DFT results

Calculations on InGaY4Sb6 in Cm with MS0 (remark: doubtful: it includes the strain energy of another functional's geometry) yield a ΔE_f of -0.56 eV per atom.
With LDA, we obtain for K2 S2 Te1 in Cmc21 (remark: doubtful: it includes the strain energy of another functional's geometry) a ΔE_f of -0.89 eV per atom.
Calculations on Ag1 Au1 Cu2 in I4/mmm with rev-vdW-DF2 yield a ΔE_f of 0.00 eV per atom.
With SCAN+rVV10, we obtain for Ge2 Se1 Sn1 Te2 in P3m1 a ΔE_f of -0.15 eV per atom.
Calculations on Au2 Sn1 Zn1 in Pm with optB86b-vdW (remark: doubtful: it includes the strain energy of another functional's geometry) yield a ΔE_f of -0.12 eV per atom.
With PET-OMat-S (machine-learned potential), we obtain for Y2AuCu3 in P4mm a ΔE_f of -0.36 eV per atom.
With LDA, we obtain for B1 Cu1 Hg1 S4 Zn1 in I-4 a ΔE_f of -0.58 eV per atom.
Calculations on Li2MgTiSe4 in I-4 with SevenNet-l3i5 (machine-learned potential) yield a ΔE_f of -1.17 eV per atom.
Calculations on Mg1 Pb2 S3 in P-3m1 with LDA yield a ΔE_f of -0.89 eV per atom.
Calculations on Mg1 S3 Zn2 in P3m1 with PET-MAD-S 1.6 (machine-learned potential) yield a ΔE_f of -1.23 eV per atom.
With r2SCAN+SOC, we obtain for C4 Mo1 Nb2 V1 in R3m (remark: doubtful: it includes the strain energy of another functional's geometry) a ΔE_f of -0.44 eV per atom.
Calculations on Cs2 O8 S2 Sr1 in R-3m with r2SCAN yield a ΔE_f of -2.20 eV per atom.
When YH2 (Fm-3m) is measured, the formation enthalpy is -226 kJ/mol. With HSE06, we obtain for δ-YH2 in Fm-3m a ΔE_f of -0.80 eV per atom.
With HSE06, we obtain for Ni2 Ta1 Ti3 in Fmm2 a ΔE_f of -0.22 eV per atom.
Calculations on Ba1 Cd1 Sr2 Te4 in P2/m with PBEsol yield a ΔE_f of -1.30 eV per atom.
Calculations on Sr2Sc2InGa in Imma with PBEsol yield a ΔE_f of -0.36 eV per atom.
Calculations on As4 Ba3 Be2 in C2/m with PET-MAD-S 1.6 (machine-learned potential) yield a ΔE_f of -0.95 eV per atom.
Calculations on double perovskite Ba2LuNbO6 with rSCAN yield a ΔE_f of -3.40 eV per atom.
With PBEsol, we obtain for ZrCo3B in Pm-3m a ΔE_f of -0.46 eV per atom.
With r2SCAN, we obtain for Br1 Fr6 I1 S2 in P-6m2 a ΔE_f of -1.36 eV per atom.
Calculations on Ru2 Ta1 V3 in P4/mmm with r2SCAN yield a ΔE_f of -0.26 eV per atom.
Calculations on Cu1 Ir1 S2 in P21/m with HSE06 (remark: doubtful) yield a ΔE_f of -0.50 eV per atom.
With PBEsol, we obtain for BeHg3Se2Te2 in Pmm2 a ΔE_f of -0.21 eV per atom.
Calculations on C2 Fe1 Ni5 Zn2 in I4/mmm with r2SCAN yield a ΔE_f of -0.01 eV per atom.
Calculations on C1 Hf2 Sn1 in R-3m with HSE06 yield a ΔE_f of -0.79 eV per atom.
With rMS-RPBEl, we obtain for Al1 Ga1 Sc1 Zn2 in Imm2 (remark: doubtful: it includes the strain energy of another functional's geometry) a ΔE_f of -0.33 eV per atom.
With r2SCAN, we obtain for BaIr2P2 in I4/mmm a ΔE_f of -0.98 eV per atom.
Calculations on Au2 Ga1 Ni1 in P4/mmm with r2SCAN yield a ΔE_f of -0.07 eV per atom.
With SevenNet-l3i5 (machine-learned potential), we obtain for Cd1 Hg2 Mg1 S4 in Cm a ΔE_f of -0.57 eV per atom.
Calculations on Al5P4As in Imm2 with PBEsol+D3(BJ) yield a ΔE_f of -0.48 eV per atom.
Calculations on SrCu2SiS3Se in P1 with PBEsol yield a ΔE_f of -0.88 eV per atom.
Calculations on Br6 Cs1 Hf1 Rb1 in I-4 with r2SCAN (remark: doubtful) yield a ΔE_f of -2.02 eV per atom.